Simulation summary

SrPdIn [Pnma], r2SCAN structure, axes b < a < c | r2SCAN + spin-orbit coupling | product ρλ of resistivity and mean free path (constant mean free path, along a) 24.8 ×10⁻¹⁶ Ω m² | product ρλ of resistivity and mean free path (constant mean free path, along b) 12.0 ×10⁻¹⁶ Ω m² | product ρλ of resistivity and mean free path (constant mean free path, along c) 33.6 ×10⁻¹⁶ Ω m² | product ρλ of resistivity and mean free path (constant mean free path, from the conductivity's mean over directions) 19.6 ×10⁻¹⁶ Ω m²
O⁻ production by DEA to gas-phase HfOBr2 with HfBr2 as the neutral fragment | CCSD(T)//ωB97X-D3(BJ) (remark: not checked against measurements) | thermochemical threshold energy at 0 K 5.94 eV
wurtzite ZnO with 25% Cd on the cation sublattice, (0001) film at +1% biaxial strain, one quasi-random Zn36Cd12O48 cell | r²SCAN (remark: not checked against measurements) | electromechanical coupling kt² 13.0 %
the aqueous cleavage of the B-O bond of B(OH)2-OSi(OH)3 (a cluster model of borosilicate glass) by acid hydrolysis with H3O⁺, 3 further explicit waters, etchant at 1 mol/L, associative path | ωB97M-V/SMD//B3LYP-D4 (remark: this method missed its lab check; probably too high, as the hydronium must stay beside the bond) | electronic energy of the reactant complex relative to the separated reactants -42.1 kJ/mol | electronic energy of the first transition state relative to the separated reactants (B-O forms) -18.1 kJ/mol | electronic energy of the first intermediate relative to the separated reactants (adduct) -25.2 kJ/mol | electronic energy of the second transition state relative to the separated reactants (H transfer) -6.0 kJ/mol | electronic energy of the second intermediate relative to the separated reactants (adduct) -6.7 kJ/mol | electronic energy of the third transition state relative to the separated reactants (B-O breaks and H transfer) 4.6 kJ/mol
γ-TiAl(110) (Al-terminated) with an atomic I adlayer, 1.37 nm² cell | r2SCAN+rVV10//rev-vdW-DF2 (remark: not checked against measurements; the surface itself rearranges; at best metastable in rev-vdW-DF2; lies above a mixture of thinner and denser layers in rev-vdW-DF2; the slab's lower magnetic state isn't used) | mean formation energy per adsorbate (5.8 per nm², against I2(g)) -1.54 eV
Ir(111) slab with a p(2×2) array of O adatoms in threefold fcc positions (¼ monolayer), surface O atom (bonded to 3 Ir, and to Zr of the adsorbate; 0.1 Å above the adsorbate-free surface's top heavy atom) beside intact adsorbed Zr(NMe2)4, coverage 0.98 per nm² | r2SCAN+rVV10 | shortest bond length O-Ir 2.09 Å | longest bond length O-Ir 2.11 Å | bond length O-Zr (to the adsorbate) 2.26 Å
Si [Fd-3m], cleavage through a sheet of interstitial Cu in the (111) plane, 1.95 Cu per nm² or 1 per 4 primitive cells of the plane, neutral cell, cut between atomic planes 2.36 Å apart, with Cu on the relaxed surface after cleaving | r²SCAN | Bader charge of Cu 0.05 e | shortest Cu-Si distance 2.351 Å | height of Cu above the outermost host atom 1.01 Å | magnetic moment of Cu 0.08 μB
α-quartz SiO2 [P3221], Bi on Si's site, net spin 0 μB at charge +1 and 1 μB at charge 0 | HISS (remark: such values missed their lab check) | relaxation energy (charge +1, from the geometry of charge 0) 1.61 eV | Huang Rhys factor (charge +1, from the geometry of charge 0) 72 | effective phonon energy (charge +1, along the +1/0 configuration coordinate) 19 meV | relaxation energy (charge 0, from the geometry of charge +1) 1.40 eV | Huang Rhys factor (charge 0, from the geometry of charge +1) 53 | effective phonon energy (charge 0, along the +1/0 configuration coordinate) 21 meV